First-principles data

- Hf0.5Zr0.5O2/SiO2 on Si(001), Zr atom (bonded to 6 O at 2.01 to 2.34 Å; 2.2 Å from the defect's centre; 3.1 Å into the amorphous Hf0.5Zr0.5O2 from the SiO2/Hf0.5Zr0.5O2 interface nearest the channel's lower face) at an O vacancy (charge 0; 0.9 Å into the amorphous Hf0.5Zr0.5O2 from the SiO2/Hf0.5Zr0.5O2 interface nearest the channel's lower face) in a stack: HSE06 (remark: one small model of the interface) q_Zr (IAO, ground state) 1.54 e
- a-Hf0.5Zr0.5O2-coated a-SiO2, Zr atom (bonded to 5 O at 1.94 to 2.25 Å and 1 Si at 2.88 Å; 2.0 Å from the defect's centre; 1.2 Å into the amorphous Hf0.5Zr0.5O2 from the interface) at an O vacancy (charge 0; 0.3 Å into the amorphous Hf0.5Zr0.5O2 from the interface) in a stack: HSE06 (remark: one small model of the interface) q_Zr (IAO, ground state) 1.47 e